Computed values

[DFT-LDA] AsRh6Sb3Sr [P-6m2, #187], Pt dopant on a Rh site (PtRh) (11-fold site), sublattice concentration 1/18: electronic DOS in a window of about ±0.4 eV centered on the Fermi energy = 0.482 states/eV per atom
[HSEsol] Ti4NbCN4 [R-3m], P substituting for N (next to 6 Ti), 25% P: electronic DOS in a window of about ±0.4 eV centered on the Fermi energy = 0.306 states/eV per atom